Computed values

When a (100)-oriented ordered In0.25Ga0.75 surface (I4/mmm) (10.2 Å thick) is calculated with HISS (remark: doubtful), the density of states within about 0.2 eV of the Fermi level is 0.335 states/eV per atom. We ran HSE06 on a (110)-oriented MgYAu2 surface (P4/mmm) (9.6 Å thick) and found that its work function is 3.48 eV. When a two-dimensional (2D) nanosheet of PH4Br (P4/nmm) (3L) is calculated with HSE06+D3, the calculated band gap is 4.63 eV. When Si substituting for Sn in NiAs-type PtSn (P63/mmc) (1 in 24) is calculated with HSE06, the density of states within about 0.4 eV of the Fermi level is 0.268 states/eV per atom. We ran TPSS on tungsten-site lutetium (site 2 of 2) in monoclinic WO3 (P21/c) (sublattice concentration 1/8) (remark: doubtful: it includes the strain energy of another functional's geometry) and found that its substitution energy is 2.93 eV. When a (100)-oriented Ni2Cu13 surface (P-1) (8.1 Å thick) is calculated with HSE06, the calculated band gap is 0.00 eV. When the (11-20) surface of Mg2HgZn2Se5 (R3m) (8.3 Å film) is calculated with HSE03, the calculated band gap is 2.35 eV. When the (110) surface of Cs2TlMnCl6 (Fm-3m) (7.5 Å film) is calculated with LDA (remark: doubtful: the gap is so narrow that the bands may be crossed or inverted), the calculated band gap is 0.13 eV. We ran vdW-DF-cx on Zr2Pt2S3Se5 (Pm) and found that its calculated band gap is 0.16 eV. When a neutral S vacancy (site 6 of 7) in In2Sn3S7 (P21/m) (48-atom cell, from the pure elements) is calculated with optB88-vdW (remark: doubtful: it includes the strain energy of another functional's geometry), the formation energy is 1.77 eV. When MnFe (P-6m2) is calculated with HSE12s, the density of states within about 0.2 eV of the Fermi level is 0.935 states/eV per atom and the mean Fermi velocity is 4.408 10⁵ m/s. We ran r²SCAN on SrSb2 (P21/m) and found that its volume is 32.6 Å³/atom. We ran HISS on CoPt3 (Pm-3m) and found that its density of states within about 0.4 eV of the Fermi level is 0.472 states/eV per atom, its spin polarisation near the Fermi level is 4.09 % and its largest spin moment on one atom is 2.507 μB. In experiments on it, the ordered moment is 1.64 μB (Cu3Au type, for Co, atomically ordered). When KGaSe2 (C2/c) is calculated with r²SCAN, the volume is 30.3 Å³/atom. We ran PET-OMAD-S (machine-learned potential) on the (010) surface of Sr3Au4Al2 (C2/m) (9.1 Å film) and found that its surface energy is 0.82 J/m2. When barium-site lanthanum (9-fold site) in Ba2CaAu (P4mm) (sublattice concentration 1/16) is calculated with HSE06, the density of states within about 0.4 eV of the Fermi level is 0.835 states/eV per atom. When Mg3CuAl3Ge2 (P-62m) is calculated with GGA-PBEsol, the density of states within about 0.4 eV of the Fermi level is 0.280 states/eV per atom. When the (001) surface of VOF (P41212) (6.1 Å film) is calculated with HSE06, the electron affinity is 3.19 eV. We ran r²SCAN+SOC on Rh8Pt (I4/mmm) and found that its density of states within about 0.2 eV of the Fermi level is 1.347 states/eV per atom. When a (101)-cut slab of Mg2Pt4Pd2B (thickness ≈ 9 Å, indexed as {111} in the underlying cubic cell, Ag substituted for the outermost Mg) is calculated with BEEF-vdW (remark: doubtful), the density of states within about 0.2 eV of the Fermi level is 0.578 states/eV per atom. We ran OFR2 on a neutral zinc vacancy (site 3 of 3) in ScAu4Zn3 (P4/mmm) (32-site supercell) and found that its density of states within about 0.4 eV of the Fermi level is 0.374 states/eV per atom. We ran PBEsol+D3(BJ) on gallium-site aluminum in TlGaF6 (R-3) (sublattice concentration 1/4) (remark: doubtful: it includes the strain energy of another functional's geometry) and found that its substitution energy is -3.60 eV. When a (100)-oriented Sc2AgGa2 surface (P4/mbm) (6.7 Å thick) is calculated with GGA-PBEsol, the density of states within about 0.2 eV of the Fermi level is 1.056 states/eV per atom. When the (11-20) surface of SrPdP (P63/mmc) (6.1 Å film) is calculated with GGA-PBEsol, the surface energy is 1.19 J/m2.